Computed values

crystal; space group; case; method; remark; result
In2TeSe2; I41md, No. 109; gap: own, wavelength: 589, thickness: 500; PBEsol with independent particles and PBEsol's gap, where absorption reaches 1 per μm; -; photon energy at α = 1 × 10⁴ cm⁻¹ 1.36 eV
SrCaSi2N4; I-4, No. 82; gap: HSE06, wavelength: 589, thickness: 500; r²SCAN with independent particles and HSE06's gap, where absorption reaches 1 per μm; by direct transitions alone, 0.24 eV above the indirect gap; photon energy at α = 1 × 10⁴ cm⁻¹ 5.24 eV
Sc2Hf2O7; Amm2; -; an independent-particle absorption spectrum (r²SCAN, shifted to HSE06's gap); by direct transitions alone, 0.33 eV above the indirect gap; photon energy at α = 1 × 10⁴ cm⁻¹ 5.34 eV
KICl2 (potassium dichloroiodate); R-3m, No. 166; -; an independent-particle absorption spectrum (r²SCAN, shifted to HSE06's gap); by direct transitions alone, 0.52 eV above the indirect gap; photon energy at α = 1 × 10⁴ cm⁻¹ 3.66 eV
KCuO; Cmcm, No. 63; -; an independent-particle absorption spectrum (r²SCAN, shifted to HSE06's gap); -; "photon energy at α = 1 × 10⁴ cm⁻¹ 2.54 eV; electronic contribution to the relative permittivity at the independent-particle level 3.45; Δn(ω→0) in the IPA 0.365; zero-frequency IPA refractive index n(0) 1.86; calculated energy of the absorption threshold above the fundamental gap 0.07 eV"
Li3VS4; I-42m, No. 121; -; r²SCAN+rVV10 with independent particles and HSE06's gap, where absorption reaches 1 per μm; by direct transitions alone, 0.18 eV above the indirect gap; photon energy at α = 1 × 10⁴ cm⁻¹ 2.80 eV
Ag2ZnSnS4; I-4; -; r²SCAN with independent particles and r²SCAN's gap, where absorption reaches 1 per μm; -; photon energy at α = 1 × 10⁴ cm⁻¹ 1.12 eV
Ra2TiSnO6; P63mc, No. 186; -; an independent-particle absorption spectrum (r²SCAN, shifted to G0W0's gap); -; "photon energy at α = 1 × 10⁴ cm⁻¹ 5.19 eV; refractive-index anisotropy at 230 nm 0.339; index of refraction at 230 nm 2.75; calculated energy of the absorption threshold above the fundamental gap 0.27 eV"
CsSnCl3 (cesium tin chloride); Cmcm, No. 63; -; r²SCAN+rVV10 with independent particles and HSE06's gap, where absorption reaches 1 per μm; by direct transitions alone, 0.20 eV above the indirect gap; photon energy at α = 1 × 10⁴ cm⁻¹ 3.19 eV
BiSBr (bismuth sulfobromide); Pnma, No. 62; -; r²SCAN+rVV10 with independent particles and r²SCAN+rVV10's gap, where absorption reaches 1 per μm; by direct transitions alone, 0.12 eV above the indirect gap; photon energy at α = 1 × 10⁴ cm⁻¹ 2.31 eV
NaSnTeI; P4/nmm; -; r²SCAN+rVV10 with independent particles and G0W0's gap, where absorption reaches 1 per μm; -; photon energy at α = 1 × 10⁴ cm⁻¹ 0.83 eV
CsLuF4; P21/c, No. 14; gap: own, wavelength: 589, thickness: 500; r²SCAN with independent particles and r²SCAN's gap, where absorption reaches 1 per μm; -; photon energy at α = 1 × 10⁴ cm⁻¹ 6.65 eV